formula  symmetry  method  result
tetragonal BaCd2F7  #139  r²SCAN  mean net atomic charge of Ba from Bader analysis 1.73 e; mean net atomic charge of Cd from Bader analysis 1.56 e; mean net atomic charge of F from Bader analysis -0.69 e
orthorhombic K2SbF5  #63  r²SCAN  mean net atomic charge of K from Bader analysis 0.91 e; mean net atomic charge of Sb from Bader analysis 2.18 e; mean net atomic charge of F from Bader analysis -0.80 e
rhombohedral K2Zr(BO3)2  #166  r²SCAN  mean net atomic charge of K from Bader analysis 0.86 e; mean net atomic charge of Zr from Bader analysis 2.75 e; mean net atomic charge of B from Bader analysis 2.41 e; mean net atomic charge of O from Bader analysis -1.55 e
tetragonal Rb2SrP4O12  #82  r²SCAN  mean net atomic charge of Rb from Bader analysis 0.90 e; mean net atomic charge of Sr from Bader analysis 1.73 e; mean net atomic charge of P from Bader analysis 3.85 e; mean net atomic charge of O from Bader analysis -1.58 e
tetragonal YMg2Ga2  #139  r²SCAN  mean net atomic charge of Y from Bader analysis 1.63 e; mean net atomic charge of Mg from Bader analysis 1.44 e; mean net atomic charge of Ga from Bader analysis -2.26 e
monoclinic Cs2TiTe2S  #12  r2SCAN+rVV10  mean net atomic charge of Cs from Bader analysis 0.79 e; mean net atomic charge of Ti from Bader analysis 1.62 e; mean net atomic charge of Te from Bader analysis -1.04 e; mean net atomic charge of S from Bader analysis -1.13 e
monoclinic MnFe2  #12  r²SCAN  mean net atomic charge of Mn from Bader analysis 0.22 e; mean net atomic charge of Fe from Bader analysis -0.11 e
tetragonal Nd2Mo2O7  #88  r2SCAN+U  mean net atomic charge of Nd from Bader analysis 2.23 e; mean net atomic charge of Mo from Bader analysis 2.37 e; mean net atomic charge of O from Bader analysis -1.32 e
monoclinic Y3AgAl3  #12  r²SCAN  mean net atomic charge of Y from Bader analysis 1.54 e; mean net atomic charge of Ag from Bader analysis -1.86 e; mean net atomic charge of Al from Bader analysis -0.92 e
monoclinic In4GaBi3  #12  r2SCAN+rVV10  mean net atomic charge of In from Bader analysis 0.12 e; mean net atomic charge of Ga from Bader analysis -0.12 e; mean net atomic charge of Bi from Bader analysis -0.12 e
ZrNbMn  I4mm  r²SCAN  mean net atomic charge of Zr from Bader analysis 0.89 e; mean net atomic charge of Nb from Bader analysis -0.27 e; mean net atomic charge of Mn from Bader analysis -0.62 e
tetragonal Zn4Al  #87  r²SCAN  mean net atomic charge of Zn from Bader analysis -0.18 e; mean net atomic charge of Al from Bader analysis 0.72 e
monoclinic C2H2F3KO4S  #14  r2SCAN+rVV10  mean net atomic charge of K from Bader analysis 0.90 e; mean net atomic charge of H from Bader analysis 0.13 e; mean net atomic charge of C from Bader analysis 1.17 e; mean net atomic charge of O from Bader analysis -1.37 e; mean net atomic charge of S from Bader analysis 4.01 e; mean net atomic charge of F from Bader analysis -0.68 e
trigonal CaScRuO6  #163  r²SCAN  mean net atomic charge of Ca from Bader analysis 1.66 e; mean net atomic charge of Sc from Bader analysis 2.09 e; mean net atomic charge of Ru from Bader analysis 2.39 e; mean net atomic charge of O from Bader analysis -1.02 e
Ca2Pt  P-62m  r²SCAN  mean net atomic charge of Ca from Bader analysis 1.27 e; mean net atomic charge of Pt from Bader analysis -2.53 e
monoclinic Mg8Zn2Sn  #12  r²SCAN  mean net atomic charge of Mg from Bader analysis 1.30 e; mean net atomic charge of Zn from Bader analysis -3.64 e; mean net atomic charge of Sn from Bader analysis -3.15 e
orthorhombic YZr2In  #63  r²SCAN  mean net atomic charge of Y from Bader analysis 1.57 e; mean net atomic charge of Zr from Bader analysis 0.31 e; mean net atomic charge of In from Bader analysis -2.03 e
η-carbide Nb3Cr3C  -  r²SCAN  mean net atomic charge of Nb from Bader analysis 1.02 e; mean net atomic charge of Cr from Bader analysis -0.37 e; mean net atomic charge of C from Bader analysis -1.95 e
tetragonal Y2TiGe2  #127  r²SCAN  mean net atomic charge of Y from Bader analysis 1.53 e; mean net atomic charge of Ti from Bader analysis 0.50 e; mean net atomic charge of Ge from Bader analysis -1.78 e
orthorhombic Ta11Nb  #65  r²SCAN  mean net atomic charge of Ta from Bader analysis -0.02 e; mean net atomic charge of Nb from Bader analysis 0.17 e
Mn7Ti(PO4)12  P1  r2SCAN+U  mean net atomic charge of Mn from Bader analysis 2.17 e; mean net atomic charge of Ti from Bader analysis 2.51 e; mean net atomic charge of P from Bader analysis 3.90 e; mean net atomic charge of O from Bader analysis -1.34 e
Sc2FeCuC  P4/mmm  r²SCAN  mean net atomic charge of Sc from Bader analysis 1.61 e; mean net atomic charge of Fe from Bader analysis -0.01 e; mean net atomic charge of Cu from Bader analysis -1.32 e; mean net atomic charge of C from Bader analysis -1.89 e
tetragonal CeTcIrSi2  #119  r²SCAN  mean net atomic charge of Ce from Bader analysis 1.59 e; mean net atomic charge of Tc from Bader analysis -0.58 e; mean net atomic charge of Ir from Bader analysis -1.71 e; mean net atomic charge of Si from Bader analysis 0.35 e
Sr2Pd3AlSn4  P-4m2  r²SCAN  mean net atomic charge of Sr from Bader analysis 1.41 e; mean net atomic charge of Pd from Bader analysis -0.94 e; mean net atomic charge of Al from Bader analysis 1.09 e; mean net atomic charge of Sn from Bader analysis -0.27 e